SrZrO3 crystallized in a perovskite lattice, SG Pnma, σij = 0, pseudocubic a ≤ b ≤ c / PBEsol on r²SCAN+rVV10 geometries (remark: this method missed its lab check) / clamped-ion permittivity ε∞,a 4.65 / b-axis optical permittivity 4.68 / high-frequency relative permittivity parallel to the c axis 4.68